compound; symmetry; case; theory; remark; E_vac − E_CBM [eV]
GeS (germanium monosulfide); -; 2D slab; DFT-PBEsol; doubtful; 4.06
NaCoF3; Pnma; (100) surface, 8.4 Å film; hybrid DFT (HSE06); not the ground state; 2.30
hafnium titanium tin sulfide Hf2Ti2SnS10; -; substitutional Te impurity at the S site (Te_S) (next to 1 Sn and 2 Ti) in a sheet, 1 out of 30; hybrid DFT (HSE06); -; 5.38
BaAl2Te4; P4/nbm; (101) surface, 7.8 Å film; hybrid DFT (HSE06); -; 3.11
In2AlAs3; C2; (100) surface, 6.3 Å film; BLYP; -; 4.17
ordered Sb2S0.5Te2.5; -; 2D slab; hybrid DFT (HSE06); -; 4.16
Ti5Se4; I4/m; (001) surface, 3.4 Å film; DFT-PBEsol; -; 3.77
GaInSSe2; R3m, No. 160; 2D slab, 2 monolayers; HSE06+D3(BJ); doubtful: the run may have ended in a false, metastable or unconverged electronic or spin state; 3.92
rubidium barium bromide RbBaBr3; Pmmn, No. 59; (1 0 0) face, 9.8 Å thick film; DFT (LDA); -; 2.58
InAt3; C2/m, No. 12; 2D slab, 1-layer; MS-B86bl; -; 4.13
Ge5Si (10-11) surface; P-62m, No. 189; 8.8 Å layer with hydrogen surface passivation; DFT-PBEsol; -; 3.34
thallium lead bromide TlPbBr3; Cmcm, No. 63; (1 0 0) face, 8.7 Å thick film; HISS+SOC; -; 3.50
LiBiF4; I41/a; (001) surface, 8.4 Å film; DFT-PBEsol; -; 3.31
Zr3Al2O; P4132; (001) surface, 5.5 Å film; DFT (r2SCAN); -; 3.35
Lu2S2Te (0 1 0) surface; Immm, No. 71; 7.8 Å thick film; HISS; -; 3.06
molybdenum vanadium platinum selenide MoVPt2Se8; P2, No. 3; 2D slab, 1-layer; r2SCAN+rVV10; doubtful; 5.13